We ran r2SCAN+rVV10 on a Cl atom (bonded to Ga) of intact adsorbed GaCl3 on bare CoSi2(111), ending in a Si-Co-Si trilayer (coverage 0.91 per nm²) (remark: partly dissociated, with a bond stretched by over 18%; at best metastable, as a reacted form is lower) and found that its bonded Cl–Ga distance is 2.13 Å and its height h above the top non-H atom of the adsorbate-free slab is 3.6 Å.